DFT results

With DFT-PBE, we obtain for a BaLa2ZrO6(001) slab (No. 14) (thickness t = 12.0 Å) (remark: doubtful: it includes the strain energy of another functional's geometry) a surface energy per unit area of 0.61 J/m^2.